Calculated properties

Within PBE, a lithium substitutional on zinc in zinc-blende ZnSe (1 out of 16) is found to have a substitutional energy of 0.12 eV. Within PBEsol, K₂Sb₂HfS₆ (P3̄, #147) is found to have a lattice parameter a of 6.762 Å, a c-axis lattice parameter of 7.317 Å, a ρ of 3.969 g cm⁻³, an average distance from each atom to its closest neighbor of 2.671 Å and a smallest interatomic separation of 2.547 Å. Within vdW-DF-cx, a 2D sheet of ZrTiSeS₅ (Pm, #6) (number of layers: 2) is found to have a computed band-gap energy of 0.21 eV. H₄CdZnO₄ (P2/m, #10) was studied in r2SCAN+D3(BJ), where its atomic volume equals 8.8 Å^3/atom. Within PBE, the Ni₃Sn₄(001) surface (C2/m, #12) (10.2 Å thick) is found to have an average distance from each atom to its closest neighbor of 2.567 Å, a film thickness t from the outermost nuclear positions of 8.258 Å and a smallest interatomic separation of 2.492 Å. Within PBEsol, the titanium(IV) oxide(101̄1) surface (P3₂21, #154) (3.9 Å thick) is found to have a computed direct gap Eg,dir of 2.708 eV. When bulk TiO2 (anatase, I41/amd) is measured, the smallest direct gap is 3.5 eV. the wurtzite aluminum monophosphide(101̄0) surface (P6₃mc, #186) (10.0 Å thick) was studied in PBEsol, where its average distance from each atom to its closest neighbor equals 2.323 Å, its film thickness t from the outermost nuclear positions equals 8.225 Å and its smallest interatomic separation equals 2.256 Å. An antimony substitutional on titanium (site 1 of 2) in LaTi₂TaO₈ (I4̄m2, #119) (1 out of 6) was studied in PBE, where its lattice parameter a equals 7.121 Å, its c-axis lattice parameter equals 6.469 Å, its average bond length at the dopant site (4 nearest neighbors) equals 1.985 Å and its atomic volume change ΔΩ/Ω0 equals 1.998 %. A neutral O vacancy (next to 2 Al and 1 Sc) in ScAl3O6 (Cm) (30-atom cell, from the pure elements) was studied in SCAN (remark: doubtful: it includes the strain energy of another functional's geometry), where its defect formation enthalpy ΔHf equals 6.88 eV. Pt₅Pd₂NiSi₈ (Pm, #6) was studied in revPBE (remark: doubtful: it includes the strain energy of another functional's geometry), where its ΔHf equals -0.59 eV/atom. trimagnesium diphosphide (P3̄m1, #164) was studied in MACE-MPA-0 (machine-learned potential), where its ΔHf equals -0.62 eV/atom. Measurements on Mg3P2 (cubic, Ia-3) find a formation enthalpy of -466 kJ/mol. Within PBE0@PBE, CdZn3SeSTe2 (Cm) is found to have a computed band-gap energy of 2.13 eV. A neutral vacancy on the titanium sublattice in tetragonal dizinc titanate (28-atom simulation cell, with respect to the elemental phases) was studied in PET-OMat-S (machine-learned potential), where its defect formation enthalpy ΔHf equals 13.11 eV. Within PBE+D3(BJ), a sheet of SnO (Pmn21) (2 layers) is found to have a conduction band minimum below the vacuum level of 3.13 eV. Experiment gives SnO (P4/nmm) an electron affinity of 3.8 eV (printed film about 4 nm thick, UPS). the CoFe(100) surface (Cmmm, #65) (4.2 Å thick) was studied in PBEsol, where its work function Φ equals 4.06 eV. Within r2SCAN, neutral phosphorus on the indium site (site 2 of 3) in In₃Al₂P₃As₂ (Cm, #8) (30-atom simulation cell, with respect to the elemental phases) is found to have a defect formation enthalpy ΔHf of 2.82 eV. the In₂AlN₃(100) surface (Cmc2₁, #36) (5.1 Å thick) was studied in PET-MAD-S 1.6 (machine-learned potential), where its surface energy σ equals 1.69 J/m². Within rev-vdW-DF2, B₃P₂N (Cmcm, #63) is found to have a ΔHf of -0.32 eV/atom. A 2D sheet of Ge₂Sb₄Se₃Te₅ (Cm, #8) (1 monolayer) was studied in r2SCAN (remark: doubtful), where its conduction band minimum below the vacuum level equals 5.12 eV. Within PBE+D3(BJ), a sulfur substitutional on iodine (next to 2 Cd) in CdHgI₄ (P4̄m2, #115) (1 out of 16) is found to have a substitutional energy of 1.90 eV. Within LAK, the zinc-blende boron monophosphide(110) surface (F4̄3m, #216) (9.6 Å thick) (remark: doubtful: it includes the strain energy of another functional's geometry) is found to have a surface energy σ of 2.10 J/m². Within HSE06@PBE, the (110) surface of zinc-blende GaP (F-43m) (3.8 Å film) is found to have a conduction band minimum below the vacuum level of 3.47 eV. In the lab, the (110) surface of GaP (F-43m) shows an electron affinity of 3.45 eV (single crystal, (110) face, cleaved surface, approximate preliminary value, photoemission). A 2D sheet of 4H-plumbous iodide (1 monolayer) was studied in PBE+D3(BJ), where its conduction band minimum below the vacuum level equals 3.74 eV. the RhAuPb₄(100) surface (I422, #97) (10.7 Å thick) was studied in PBEsol, where its near-Fermi-level density of states (DOS, window half-width ≈ 0.2 eV) equals 0.582 states/eV per atom. Within r2SCAN, a neutral oxygen interstitial in SrZrNi₄P₄ (C2/m, #12) (30-atom simulation cell, with respect to the elemental phases) is found to have a defect formation enthalpy ΔHf of -1.09 eV. Neutral interstitial nitrogen in layered hexagonal aluminium nitride (Al-rich case, periodic cell with 48 atoms) was studied in SCAN (remark: doubtful: it includes the strain energy of another functional's geometry), where its defect formation enthalpy ΔHf equals 7.72 eV. the zinc-blende aluminium arsenide(110) surface (8.0 Å thick) was studied in r2SCAN, where its surface energy σ equals 0.85 J/m². Within PBE+D3, the orthorhombic perovskite strontium tin oxide(001) surface (Pnma, #62) (11.6 Å thick) (remark: doubtful: it includes the strain energy of another functional's geometry) is found to have a surface energy σ of 1.33 J/m². Within PBE, the rock-salt zirconium(III) nitride(001) surface (11.4 Å thick) is found to have a near-Fermi-level density of states (DOS, window half-width ≈ 0.2 eV) of 0.332 states/eV per atom. Within PBEsol, the (11-20) surface of CdMnSSe (R3m) (3.8 Å film) (remark: not the ground state) is found to have a total magnetic moment per atom of 1.25 μ_B/atom. Within HSE06@PBE, the Cd₂MgS₃(112̄0) surface (P3m1, #156) (6.1 Å thick) is found to have a computed band-gap energy of 3.15 eV. Within PBEsol, Sb substituting for Ti in Ti3Si3N8 (P-6) (1 in 6) is found to have a lattice parameter a of 8.067 Å, a c-axis lattice parameter of 3.051 Å, an average bond length at the dopant site (4 nearest neighbors) of 2.019 Å and an atomic volume change ΔΩ/Ω0 of 1.987 %.